First-principles data

defect complex of an oxygen vacancy and an added chlorine atom near the a-SiO2/a-InGaZnO4 heterointerface, z = 1.3 Å into amorphous InGaZnO4, with z = 0 at interface 1; HISS (remark: one site in one model; a lower structure may be missing; not checked against measurements); chlorine binding energy (positive when bound, relative to the free atom) for E_F at the top of the valence band of amorphous InGaZnO4 0.09 eV; Cl binding energy with E_F at midgap of a-InGaZnO4 (free-atom reference, positive = bound) 1.87 eV